DFT results

compound, symmetry, system, method, remark, result
Mn2B2Si, Cmmm, -2.4% biaxial strain in the (001) plane, SCAN+rVV10, -, average DOS within approximately ±0.2 eV of the Fermi level 0.325 states/eV per atom; ΔE vs. the undeformed cell 22.86 meV atom⁻¹; half-trace of the in-plane stress tensor (compression negative) -17.58 GPa
monoclinic Al2PdCuTi2, C2/m, -, HSE06, -, average DOS within approximately ±0.2 eV of the Fermi level 0.425 states/eV per atom; spin polarisation of the electronic states near the Fermi level -0.47 %; maximum atom-resolved spin moment 1.244 μB
hexagonal Hf2YB6, P6/mmm, -, r²SCAN, -, average DOS within approximately ±0.2 eV of the Fermi level 0.145 states/eV per atom; modulus of rigidity (Hill average) 224.2 GPa; Hill-averaged Young's modulus 505.6 GPa; C11 543.9 GPa; C12 48.50 GPa; C13 106.3 GPa
rhombohedral MoB3, R-3m, -, HSE06, -, average DOS within approximately ±0.2 eV of the Fermi level 0.093 states/eV per atom
tetragonal SnZn2AuLa, I4mm, -, vdW-DF-C09, -, average DOS within approximately ±0.2 eV of the Fermi level 0.409 states/eV per atom
tetragonal IrV, -, -, LDA, -, average DOS within approximately ±0.2 eV of the Fermi level 1.101 states/eV per atom; average Fermi velocity 4.411 10⁵ m/s
Ti3Cu2Al3, P3m1, -, HSE06, -, average DOS within approximately ±0.2 eV of the Fermi level 0.308 states/eV per atom; spin polarisation of the electronic states near the Fermi level -55.69 %; maximum atom-resolved spin moment 1.207 μB
orthorhombic AlGa2PdPt2Ti3, Amm2, -, HSE06, "doubtful: the average over energy may be far from the value at the Fermi level itself, and can even change the other way", average DOS within approximately ±0.2 eV of the Fermi level 0.287 states/eV per atom
tetragonal GaMgBa, P4/nmm, on the lattice of BaMgSi, LAK, -, average DOS within approximately ±0.2 eV of the Fermi level 0.651 states/eV per atom
rhombohedral Mn5Si, R32, -, r²SCAN, -, average DOS within approximately ±0.2 eV of the Fermi level 0.469 states/eV per atom; spin polarisation of the electronic states near the Fermi level 1.42 %; maximum atom-resolved spin moment 3.585 μB
cubic AlZnMgCa, F-43m, at 6 GPa, WC, -, average DOS within approximately ±0.2 eV of the Fermi level 0.287 states/eV per atom; average Fermi velocity 9.342 10⁵ m/s
cubic IrWTa2, Fm-3m, -, HSE06, -, average DOS within approximately ±0.2 eV of the Fermi level 0.531 states/eV per atom; average Fermi velocity 5.078 10⁵ m/s; modulus of rigidity (Hill average) 133.3 GPa; Hill-averaged Young's modulus 345.8 GPa; C11 457.9 GPa; C12 196.3 GPa
rhombohedral CuAg2Sr, R3m, -, PBEsol, -, average DOS within approximately ±0.2 eV of the Fermi level 0.390 states/eV per atom; average Fermi velocity 7.414 10⁵ m/s; modulus of rigidity (Hill average) 20.07 GPa; Hill-averaged Young's modulus 53.09 GPa; C11 102.6 GPa; C12 51.84 GPa
orthorhombic PtPdW, Cmcm, "+3.6% biaxial strain in the (100) plane, other dimensions held", LDA, -, average DOS within approximately ±0.2 eV of the Fermi level 0.688 states/eV per atom
D022 InPd3, -, "+2.25% uniaxial strain along [110], other dimensions held", LAK, -, average DOS within approximately ±0.2 eV of the Fermi level 0.340 states/eV per atom; average Fermi velocity 7.713 10⁵ m/s
trigonal Ga2Au2CaSr, P-3m1, +1.5% uniaxial strain along [1-100], HSE06, -, "average DOS within approximately ±0.2 eV of the Fermi level 0.436 states/eV per atom; ΔE vs. the undeformed cell 1.001 meV atom⁻¹; uniaxial stress (+ tensile, − compressive) 1.130 GPa"